We ran r2SCAN+D3(BJ) on C₆H₁₄P₄O₄Te₂ in #2 and found that its electron effective mass is 0.89 m_e.
When PbGe₄O₉ in #5 (uniaxial strain ε = +3.6% along [100]) is calculated with GW (G0W0@r2SCAN) (remark: doubtful: the k-points may have missed a band edge, or a crossing of bands), the calculated smallest direct gap is 5.601 eV.
When intermetallic Fe₄Pt₃Pd in #12 is calculated with DFT-PBEsol, the density of states within about 0.2 eV of the Fermi level is 0.643 states/eV per atom, the spin polarisation near the Fermi level is -38.51 % and the largest spin moment on one atom is 2.925 μB.
We ran DFT-PBEsol on Be₃MgPo₄ in #215 and found that its formation energy is -0.09 eV/atom.
When CrBrI₂ in #63 is calculated with rVV10 (remark: not the ground state), the lowest optical phonon at the zone centre (negative if imaginary) is 39.25 cm⁻¹.
We ran HSE06+D3(BJ) on CH3F in P21/c (remark: doubtful) and found that its hole mass (harmonic mean over directions) is 2.747 m_e.
When Rh5NiAl6 in Cmmm is calculated with DFT-r2SCAN, the density of states within about 0.4 eV of the Fermi level is 0.381 states/eV per atom, the shear modulus (Hill average) is 86.77 GPa, the Young's modulus (Hill average) is 228.4 GPa, the Poisson's ratio (Hill average) is 0.316, the longitudinal speed of sound in a polycrystal is 6.423 km/s and the transverse speed of sound in a polycrystal is 3.332 km/s.
When Ru3Co3Pt2Ni2 in P4mm is calculated with MACE-MPA-0 (machine-learned potential) (remark: without LO-TO splitting), the highest zone-center phonon is 226 cm-1.